Computed values

Crystal; Symmetry; Case; Functional; Remark; Result
AlGa4P3As2; Cm; neutral antisite Al on the As sublattice (Al_{As}) (next to 2 Al and 2 Ga), 30 atoms per supercell; TASK; doubtful: the moment doesn't fit the electron count, so bands are partly filled on this k-mesh; "net spin moment of the cell 0.593 μB; largest spin moment on one atom 0.065 μB"
MnFePt2Ni4; Pmm2; Pb substituting for Pt (next to 4 Mn, 6 Ni and 2 Pt), 1 in 8; r2SCAN+rVV10; doubtful; net spin moment of the cell 42.31 μB
HgCu2SiS4; Pmn21; Te dopant on a Hg site (Te_{Hg}), site fraction 1/4; r²SCAN; -; "net spin moment of the cell 2 μB; largest spin moment on one atom 0.481 μB"
MgCa3O4; P4/mmm; N dopant on an O site (N_{O}) (next to 6 Ca), site fraction 1/16; LDA; -; "net spin moment of the cell 0.998 μB; largest spin moment on one atom 0.481 μB"
In2ScYN4; I4/mmm; neutral Y monovacancy (V_{Y}), 32 atoms per supercell; r2SCAN+D3(BJ)-ATM; -; "net spin moment of the cell 3 μB; largest spin moment on one atom 0.410 μB"
FeLiO3; R-3; neutral H in an interstitial position (H_{i}), 40 atoms per supercell; LAK; -; "net spin moment of the cell 1 μB; largest spin moment on one atom 2.674 μB"
MgAgAs-type PtTiGe; -; Lu dopant on a Pt site (Lu_{Pt}), site fraction 1/8; r²SCAN; -; "net spin moment of the cell 3 μB; largest spin moment on one atom 1.240 μB"
cubic ScN; -; Ru dopant on a Sc site (Ru_{Sc}), site fraction 1/16; LDA; -; "net spin moment of the cell 1 μB; largest spin moment on one atom 0.516 μB"
Ag2PdF5; P-1; neutral F monovacancy (V_{F}) (site 3 of 3), 32 atoms per supercell; r²SCAN; doubtful; net spin moment of the cell 3 μB
chalcopyrite SnCdAs2; -; Mn dopant on a Cd site (Mn_{Cd}), site fraction 1/8; GGA-PBEsol; -; "net spin moment of the cell 4.926 μB; largest spin moment on one atom 3.989 μB"
BaGa2B2O7; Cmcm; neutral B vacancy, 24-atom cell; r2SCAN+D3(BJ); -; net spin moment of the cell 3 μB
In2MoSbO8; Cmmm; neutral O monovacancy (V_{O}) (next to 1 In, 1 Mo and 1 Sb), 24 atoms per supercell; LDA; "not the ground state; doubtful"; "net spin moment of the cell 0.186 μB; largest spin moment on one atom 0.106 μB"